Computed values

compound	symmetry	theory	remark	ΔHf [eV per atom]
NiSiV	P6_3/mmc	SevenNet-l3i5 (machine-learned potential)	-	-0.53
Ir3Pt9Al4	Amm2	rSCAN	doubtful: it includes the strain energy of another functional's geometry	-0.64